{"compound": "Cd2NiC10N4O8H14Cl4", "space_group": "P-1, triclinic", "method": "r2SCAN+rVV10", "largest spin moment on one atom [μB]": 1.681}
{"compound": "Ge2Si7Sn5", "space_group": "R3m, rhombohedral", "method": "DFT-r2SCAN", "formation energy [eV/atom]": 0.14}
{"compound": "Cu5MgSn", "space_group": "P4/mmm, tetragonal", "system": "on the lattice of MgPt5Sn", "method": "DFT-r2SCAN", "mean distance to the nearest neighbour [Å]": 2.729, "mean distance from the Cu site to its first shell of neighbours [Å]": 2.751}
{"compound": "NbTaW2", "space_group": "Pmmm, orthorhombic", "system": "+1.5% biaxial strain in the (001) plane", "method": "DFT-PBEsol", "volume [Å³/atom]": 16.7}
{"compound": "Fe6Ge4Si2Ti", "space_group": "P6/mmm, hexagonal", "method": "DFT-PBEsol", "remark": "doubtful", "volume [Å³/atom]": 12.5}
{"compound": "MgS4Se2Zn5", "space_group": "P3m1, trigonal", "system": "at 1 GPa", "method": "DFT-HSE06", "volume [Å³/atom]": 21.2}
{"compound": "Au4Eu2GaGe3", "space_group": "P-4m2, tetragonal", "method": "MACE-MPA-0 (machine-learned potential)", "formation energy [eV/atom]": -0.55}
{"compound": "Pt3Ag5", "space_group": "P4/mmm", "method": "rMS-RPBEl", "energy relative to the R-3m structure [meV/atom]": 14.49}